First-principles data

r2SCAN+rVV10 predicts that wurtzite AlN co-doped with Mg (8.33% of cation sites) and Zr (8.33% of cation sites) (stress-free, one quasi-random Al40Mg4Zr4N48 cell, lowest unconstrained path found for polarization reversal in 48 formula units) (remark: not checked against measurements) has an activation barrier for ferroelectric switching of 81.1 meV per formula unit.
r2SCAN predicts that polar Pca2₁ ZrO2 with cation-site fractions of 3.12% In and 3.12% Nb (stress-free, one quasi-random Zr30InNbO64 cell, lowest unconstrained path found for polarization reversal in 32 formula units) (remark: not checked against measurements) has an activation barrier for ferroelectric switching of 35.6 meV per formula unit.
PBEsol predicts that wurtzite Ga0.75Sc0.25N with La on 2.08% of the cation sites (stress-free, one quasi-random Ga35Sc12LaN48 cell, uniform polarization reversal through the layered hexagonal structure) (remark: not checked against measurements) has an activation barrier for ferroelectric switching of 248.0 meV per formula unit, an energy offset of the reversed-polarization state from the starting state, without dopant migration of 6.1 meV per formula unit and a switched charge density along c divided by two (Ps) of 120.0 μC cm⁻².
LDA gives the polar Pca2₁ phase of ZrO2 with 6.25 cat.% Al and compensating vacancies on 1.56% of O sites ((001) film at -2% biaxial strain, one quasi-random Zr30Al2O63 cell, lowest unconstrained path found for polarization reversal in 32 formula units) (remark: not checked against measurements) an activation barrier for ferroelectric switching of 35.5 meV per formula unit.
LDA predicts that the polar Pca2₁ phase of Hf0.5Zr0.5O2 with 6.25 cat.% Sc and compensating vacancies on 1.56% of O sites ((001) film at -3% biaxial strain, one quasi-random Hf15Zr15Sc2O63 cell, uniform polarization reversal through the tetragonal structure) (remark: not checked against measurements) has an activation barrier for ferroelectric switching of 38.4 meV per formula unit, an energy offset of the reversed-polarization state from the starting state, without dopant migration of 6.7 meV per formula unit and a switched charge density along c divided by two (Ps) of 59.8 μC cm⁻².
r2SCAN gives wurtzite AlN co-doped with Mg (16.7% of cation sites) and Ta (8.33% of cation sites) ((0001) film at 0% biaxial strain, one quasi-random Al36Mg8Ta4N48 cell, lowest unconstrained path found for polarization reversal in 48 formula units) (remark: not checked against measurements) an activation barrier for ferroelectric switching of 78.8 meV per formula unit.
LDA gives wurtzite Al0.75Sc0.25N with 16.7% Ga on the cation sublattice ((0001) film at -2% biaxial strain, one quasi-random Al28Sc12Ga8N48 cell, uniform polarization reversal through the layered hexagonal structure) (remark: not checked against measurements) an activation barrier for ferroelectric switching of 452.7 meV per formula unit and an energy offset of the reversed-polarization state from the starting state, without dopant migration of 4.1 meV per formula unit.
r2SCAN+rVV10 predicts that wurtzite Zn0.67Mg0.33O with uncompensated vacancies on 2.08% of the O sites (stress-free, one quasi-random Zn32Mg16O47 cell, uniform polarization reversal through the layered hexagonal structure) (remark: not checked against measurements) has an activation barrier for ferroelectric switching of 53.2 meV per formula unit, an energy offset of the reversed-polarization state from the starting state, without dopant migration of 0.3 meV per formula unit and a switched charge density along c divided by two (Ps) of 83.1 μC cm⁻².